Computed values

With r2SCAN+rVV10, we obtain for Tl<sub>15</sub>Na<sub>4</sub>Te<sub>20</sub> (P4, tetragonal) a density of 7.46 g/cm³, an energy above the convex hull of competing phases of 70 meV/atom, an atomization energy per atom of 2.63 eV atom⁻¹ and a Fermi-level density of states of 0.22 per eV per atom.
With r2SCAN+rVV10, we obtain for CsBOS (R3m, rhombohedral) a static relative permittivity of 8.0.